Simulation summary

Crystal & Space group & Theory & Result \\
\hline
orthorhombic Ag$_{2}$SnTe$_{2}$Se & Cmc2$_{1}$ & r2SCAN+rVV10 & principal EFG component V$_{zz}$ at the Ag site -2.25 ×10²¹ V/m²; Ag quadrupolar asymmetry parameter η$_{Q}$ 0.97; principal EFG component V$_{zz}$ at the Sn site -12.6 ×10²¹ V/m²; Sn quadrupolar asymmetry parameter η$_{Q}$ 0.57; principal EFG component V$_{zz}$ at the Te site 48.8 ×10²¹ V/m²; Te quadrupolar asymmetry parameter η$_{Q}$ 0.02 \\
triclinic TlSrFe$_{2}$Br$_{8}$ & P1 & r2SCAN+U+rVV10 & principal EFG component V$_{zz}$ at the Tl site 6.78 ×10²¹ V/m²; Tl quadrupolar asymmetry parameter η$_{Q}$ 0.84; principal EFG component V$_{zz}$ at the Sr site -2.64 ×10²¹ V/m²; Sr quadrupolar asymmetry parameter η$_{Q}$ 0.82; Sr quadrupolar coupling constant C$_{Q}$ (absolute value) 19.5 MHz; maximum strontium nuclear quadrupole resonance (NQR) frequency 3.06 MHz \\
monoclinic CoRuO$_{4}$ & P2$_{1}$/c & r2SCAN+U & principal EFG component V$_{zz}$ at the Co site 13.1 ×10²¹ V/m²; Co quadrupolar asymmetry parameter η$_{Q}$ 0.38; Co quadrupolar coupling constant C$_{Q}$ (absolute value) 133 MHz; maximum cobalt nuclear quadrupole resonance (NQR) frequency 28.1 MHz; principal EFG component V$_{zz}$ at the Ru site -4.06 ×10²¹ V/m²; Ru quadrupolar asymmetry parameter η$_{Q}$ 0.63 \\
Sc3Rh4Ge & P4/mmm & DFT (r2SCAN) & principal EFG component V$_{zz}$ at the Rh site 3.42 ×10²¹ V/m²; Rh quadrupolar asymmetry parameter η$_{Q}$ 0.12; principal EFG component V$_{zz}$ at the Ge site 0.93 ×10²¹ V/m²; Ge quadrupolar asymmetry parameter η$_{Q}$ 0.00; Ge quadrupolar coupling constant C$_{Q}$ (absolute value) 4.40 MHz; maximum germanium nuclear quadrupole resonance (NQR) frequency 0.734 MHz \\